DFT results

Crystal	Space group	Case	Method	Remark	Average Fermi velocity [×10⁵ m/s]
D0c Pt3Al	-	relaxed using the r2SCAN functional	HSE06	the lattice has imaginary phonons at 295 K in one or more functionals	6.04
Cr3Si-type Nb3Si	-	relaxed using the r2SCAN functional	r2SCAN + SOC	the lattice has imaginary phonons at 295 K in one or more functionals	3.00
LiCaGe2	Pnma	r2SCAN structure, axes b < a < c	r2SCAN + SOC	-	4.58
B2 LiHg	-	relaxed using the r2SCAN functional	PBEsol	-	12.5
Ir2Al9	P21/c	r2SCAN structure, axes a < b < c	PBEsol	-	5.59
YIrSi	Pnma, #62	r2SCAN cell and atomic positions, with c > a > b	LAK	-	3.95
Ta3Sn	Pm-3n	r2SCAN structure	LAK	-	3.71
ScOsB2	Pnma, #62	r2SCAN cell and atomic positions, with c > a > b	r2SCAN + SOC	-	2.18
TaMo2B2	P4/mbm, #127	relaxed using the r2SCAN functional	HSE06	-	6.17
D022 niobium trialuminide	I4/mmm, #139	relaxed using the r2SCAN functional	LAK	-	4.01
KCu4Sb2	R-3m	r2SCAN structure	LAK	-	8.48
HfCoAs	Pnma, #62	r2SCAN cell and atomic positions, with c > a > b	HSE06	its Fermi surface is small, so slight doping could change this greatly	3.56
HfPdGe	P21/m, #11	r2SCAN cell and atomic positions, with c > a > b	PBEsol	-	3.00
CaPb3	Pm-3m, #221	relaxed using the r2SCAN functional	r2SCAN	the lattice has imaginary phonons at 295 K in one or more functionals	9.80
LaPt2B	P6222, #180	relaxed using the r2SCAN functional	PBEsol	-	4.18
Pt5ZnAs	P4/mmm, #123	relaxed using the r2SCAN functional	PBEsol	-	5.18